The (100) surface of PbSnSe2 (P4/nmm) (4.4 Å film) was studied in r2SCAN, where its IP equals 4.87 eV.

a (110)-oriented Ba₂Zr₃O₈ surface (C2/m) (11.5 Å film) was studied in PBEsol, where its IP equals 5.10 eV.

Within r2SCAN+rVV10+SOC, a 2D sheet of α-RuI₃ (R3̄) (1 layer) is found to have an IP of 5.44 eV.

Within LDA, a 2D sheet of Sn₃S₂Se₄ is found to have an IP of 6.24 eV.

Within HSE06, a (112̄0)-oriented CaHgSn surface (P6₃mc) (9.6 Å film) is found to have an IP of 3.61 eV.

The (110) surface of Cs3BP2 (C2/c) (19.8 Å film) was studied in TASK, where its IP equals 2.17 eV.

Within N12-SX, a sheet of SrS2O6 (R3) (1 layer) is found to have an IP of 9.16 eV.

Within PBEsol+D3, the (110) surface of La3AuS6 (P-1) (14.2 Å film) (remark: doubtful: the cells may differ in a second way, such as a distortion that only some of them made, so their differences needn't come from the stated change) is found to have an IP of 5.37 eV.

a (112̄0)-oriented Ca₂Cu₂PAs surface (P6̄m2) (4.1 Å film) was studied in N12-SX, where its IP equals 4.05 eV.

a (112̄0)-oriented NaRhS₂ surface (P3̄m1) (9.0 Å film) was studied in mTASK, where its IP equals 4.38 eV.

In experiments on AlAs (F-43m), the ionisation energy is 6 eV. Within r2SCAN, a (112̄0)-oriented wurtzite AlAs surface (P6₃mc) (6.0 Å film) is found to have an IP of 5.74 eV.

A S atom occupying a Cl lattice site in a sheet of InAlCl₆ (1 in 24) was studied in BLYP, where its IP equals 7.15 eV.

Within HSE06, a (100)-oriented SiGe surface (Pmma) (7.8 Å film, hydrogen-capped) is found to have an IP of 4.87 eV.

a (112̄0)-oriented HgSbAs surface (P3m1) (9.9 Å film) was studied in PBEsol, where its IP equals 4.22 eV.

A 2D sheet of SnPtS₃Se (Cm) (2 layers) was studied in rVV10 (remark: doubtful), where its IP equals 6.33 eV.

Within HISS, the (100) surface of Cs2TeCl4Br2 (I4/mmm) (15.1 Å film) is found to have an IP of 7.00 eV.

Within HSE06, the (100) surface of Ag2HgSI2 (Cmc21) (13.6 Å film) is found to have an IP of 6.57 eV.

Within SG4, a 2D sheet of SnBiSbTe₄ (P2/m) (1 layer) is found to have an IP of 4.83 eV.

Within HSE06, the (001) surface of cotunnite PbCl2 (Pnma) (19.9 Å film) is found to have an IP of 7.77 eV.

Within LDA, the (11-20) surface of Sc2CSe (R3m) (5.6 Å film) is found to have an IP of 3.56 eV.

Within optB88-vdW, the (100) surface of SiSn (C2) (13.2 Å film, hydrogen-capped) is found to have an IP of 4.78 eV.

Within r2SCAN, a (100)-oriented BaMgBiH surface (P4/nmm) (4.7 Å film) is found to have an IP of 3.18 eV.

Within HSE06, a (010)-oriented GeO₂ surface (Cc) (8.9 Å film) (remark: doubtful: the cells may differ in a second way, such as a distortion that only some of them made, so their differences needn't come from the stated change) is found to have an IP of 9.52 eV.

a (010)-oriented Sc₄N₂Se₃ surface (C2/m) (7.3 Å film) was studied in HSEsol, where its IP equals 5.34 eV.